| Compound | Symmetry | System | lab value | Method | Remark | Result |
|---|---|---|---|---|---|---|
| silylated α-cristobalite SiO₂(101) (OSiMe3 coverage 2.4 nm⁻², OH coverage 2.4 nm⁻²) | - | band of the rock of CH3 bonded to Si (mixed with the antisymmetric Si-C stretch of CH3 bonded to Si; skeletal bend at Si bonded to three C and O; the 2nd highest in wavenumber of 3 such; 8 modes per cell), 1.6 nm² surface cell | - | GGA-PBEsol | not checked against measurements; one of several forms of this termination | absolute IR intensity A per cell (E-field perpendicular to the surface) 6.4 km/mol |
| gaseous Mo(OH)2F2 | - | - | - | PBE0-D3(BJ)//ωB97X-D3(BJ) | the singlet is spin-contaminated, so the true gap may be twice this | S–T gap (E_singlet − E_triplet) 36.3 kJ mol⁻¹ |
| sixth intermediate in the aqueous cleavage of the Si-N bond of Si(NH2)2F-NHSiH3 (a cluster model of silicon nitride) by water (helped by H2PO4⁻) | - | 3 further explicit waters, etchant at 1 mol/L, associative path; at this point: adduct | - | B3LYP-D4/C-PCM | - | length of the Si–N bond to the leaving group 1.792 Å |
| monoclinic HfO₂ | - | C-C pair (C_O–C_O), ground-state configuration in each charge state | - | DD-r2SCAN | the supercell may bias an open shell's anisotropy; not checked against measurements | linear strain dependence of the formation energy under in-plane biaxial tension on (001), defect charge +1, Fermi level pinned at the valence band edge -68 meV/%; strain derivative of the defect formation energy under uniaxial tension along [100], charge state +1, Fermi level at the VBM -42 meV/% |
| amorphous 4:2:3 indium-gallium-zinc oxide | - | O atom (bonded to 4 Zn; 3.75 Å from the defect) at an O vacancy holding one H (charge +1; as H on metal; the missing O was bonded to 1 In, 1 Ga and 1 Zn; nearest metals Ga at 2.0 Å, Zn at 2.0 Å, In at 2.2 Å, In at 3.2 Å and In at 3.3 Å) | - | LAK on r2SCAN geometries | such values missed their lab check; a learned potential made the glass; includes a lasting rearrangement of the glass | electric quadrupole coupling constant C_Q of the O-17 nucleus 1.47 MHz |
| orthorhombic YSi | Cmcm | substitutional Y on the Si sublattice paired with a single Si vacancy | - | GGA-PBEsol | the same calculation in r2SCAN missed its lab check on diffusion in compounds | migration energy along a 3.64 eV; Ea for diffusion ∥ a, including the formation energy, stoichiometric material at 300 °C 9.04 eV; activation energy for migration along [001] 2.40 eV; defect formation energy plus migration barrier along the c axis, stoichiometric crystal at 300 °C 7.81 eV; migration barrier along the c axis relative to the lowest metastable state on the path 1.00 eV |
| cubic Mo | Im-3m | Si randomly substituted for Mo, 12.0 defects per 100 lattice sites | - | LDA on PBEsol geometries | - | N(EF) 0.58 states/(eV atom) |
| gaseous WOCl3 | - | name: trichlorooxotungsten | - | binary-encounter-Bethe (BEB) theory on Hartree-Fock orbitals with an ωB97M-V threshold | not checked against measurements; Hartree-Fock's electronic state may differ from DFT's | total electron-impact ionization cross section at the peak 13.6 Å²; electron energy E_max at peak ionization cross section 78 eV |
| Si-O• near SiO₂/Si(110) (model 2) | - | 3.6 Å inside amorphous SiO₂ from interface 2, EF set at EV of Si, exchange with H₂ molecules | - | r²SCAN | one site in one model; not checked against measurements | formation energy of the charge state -1 defect from the hydrogen-passivated site 2.47 eV |
| gas-phase dissociation GeCp(OH) → GeCp + OH | - | - | - | CCSD(T)//ωB97X-D3(BJ) | not checked against measurements | bond cleavage energy at 0 K 4.37 eV |
| corundum (Al₂O₃) | - | vacancy-Si pair (V_Al–Si_Al), charge +1, spin 3/2, about C3 symmetry, nucleus: Si with 6 O at 1.77 to 1.87 Å, part of the defect, 3.8 Å from the atom with the most spin | - | PBEsol on HSE06 geometries | the ground state is unsure | Voronoi spin population of the atom -0.001 electrons |
| Si-I | - | Zn-B pair (Zn_Si–B_Si), charge -1, C3v symmetry, local vibrational mode: the only one, 2-fold degenerate | - | r²SCAN | - | mode frequency (harmonic) 684 cm^-1; harmonic vibrational frequency (64-site supercell, single k-point) 672 cm^-1; harmonic vibrational frequency with the defect's ¹¹B replaced by ¹⁰B 711 cm^-1 |
| gas-phase reaction Ti(NEt2)4 + NH3 → Ti(NH2)(NEt2)3 + HNEt2 | - | - | - | transition-state theory on r2SCAN-D4//PBE0-D3(BJ) | not checked against measurements; the barrier from the reactants' complex may be much higher | log10(k_obs/s⁻¹) under pseudo-first-order conditions, 100 Pa co-reactant, 200 °C -5.1; log10(k_obs/s⁻¹) under pseudo-first-order conditions, 100 Pa co-reactant, 300 °C -4.0; log10(k_obs/s⁻¹) under pseudo-first-order conditions, 100 Pa co-reactant, 400 °C -3.1 |
| F-doped amorphous In-Zn-O (one F_O, In:Zn = 2:1) | - | at an O site with original bond lengths of 2.11, 2.14 and 2.16 Å (In–O) and 2.39 Å (Zn–O) | - | HSE06 (relaxed in HSE06) | a learned potential made the glass; not checked against measurements; one site in one model; includes a lasting rearrangement of the glass | Ec − ε(1-/1+) -1.02 eV |
| beta-Si₃N₄ | - | H-C pair (Hᵢ–C_N), charge -1, spin 1/2, on the N site with 3 Si at a mean 1.74 Å, about Cs symmetry, nucleus: N with 3 Si at 1.70 to 1.73 Å, 1.73 Å from the atom with the most spin | - | PBEsol on HSE06 geometries | this charge is never the stable one | a_iso(¹⁴N) 49.8 MHz; ¹⁴N anisotropic hyperfine constant b (A∥ = a + 2b) 2.03 MHz; ¹⁴N quadrupole coupling constant e²qQ/h -1.68 MHz; Voronoi spin population of the atom 0.067 electrons |
| cubic La₄RuCd | F-43m | r²SCAN geometry | - | LAK | - | G/A (ballistic) across (001) 0.201 ×10¹⁵ S/m²; G/A (ballistic) across (110) 0.199 ×10¹⁵ S/m²; G/A (ballistic) across (111) 0.198 ×10¹⁵ S/m² |
| 12.5 cat.% Gd + 6.25 cat.% Si co-doped tetragonal Hf₀.₅Zr₀.₅O₂ (P42/nmc) with compensating O vacancies on 3.12% of O sites | - | fully relaxed Hf₁₃Zr₁₃Gd₄Si₂O₆₂ supercell, one special quasi-random structure | - | r2SCAN+rVV10 | the tetragonal cell is distorted, and is tetragonal only on average | mean Bader charge on Gd atoms 2.22 e; mean Bader charge on Hf atoms 2.73 e; mean Bader charge on Zr atoms 2.69 e; mean Bader charge on Si atoms 3.31 e; mean Bader charge on O atoms -1.39 e |
| binding of Cl⁻ to [Pb(H₂O)₆]²⁺ in water to give [PbCl(H₂O)₃]⁺ and 3 H₂O | - | - | - | r2SCAN-D4/SMD//B3LYP-D4 with 12 explicit outer waters | the same calculation in ωB97M-V/SMD missed its lab check; the method's mean absolute error on like measurements is 1.9 log units | log K for binding at 25 °C 3.1 |
| Al | Fm-3m | (501) surface, unreconstructed, vicinal to (100) | Al (fcc, Fm-3m): work function 4.19 eV | RPBE on rescaled PBEsol geometries | not checked against measurements | work function φ 4.15 eV |
| the reaction Si3H8* → SiH3SiHSiH3* + H* on Ru/Si-terminated CsCl-type RuSi(110) | - | - | - | r2SCAN+rVV10//rev-vdW-DF2 | the same calculation in rev-vdW-DF2 missed its lab check; an adsorbate has partly split; the surface itself rearranges; it probably has a faster way to split | forward activation barrier from the adsorbed reactant 0.69 eV |
| [Hf(OH)₄(H₂O)₂] in water | - | six-coordinate, distorted octahedral, singlet spin state | - | B3LYP-D4/C-PCM with no outer waters | - | shortest hafnium–hydroxide bond length 2.021 Å; length of the longest hafnium–hydroxide bond 2.040 Å; shortest Hf–OH2 bond length 2.356 Å; maximum Hf–O(water) bond length 2.368 Å |
| gas-phase formation of TiHBr₃ and AlH₂Br from TiBr₄ and AlH₃ via ligand exchange | - | - | - | PW6B95-D3(BJ)//ωB97X-D3(BJ) | not checked against measurements | reaction enthalpy ΔHr (298 K) 16.1 kJ mol⁻¹ |
| amorphous Ta2O5 with 4.7 OH per nm² | - | dicarbonyl(cyclopentadienyl)(ethyl)ruthenium adsorbed, 1.27 nm² cell | - | r2SCAN+rVV10 | one patch of a glass that a learned potential made; the slab has a lower form | shortest distance from the molecule's O to the surface's H 2.04 Å; net Bader charge of the adsorbed molecule 0.03 e |
| Si4O5N2 on Si(001) | - | Si dangling bond (backed by three Si, a centre of the Pb family) with N in place of the Si near the interface, 0.9 Å into the Si from interface 1 | - | r²SCAN | one site in one model; not checked against measurements | passivation reaction energy (negative if exothermic) exchanging atoms with N2 molecules and Si (Fermi level at mid-gap of Si) -1.34 eV |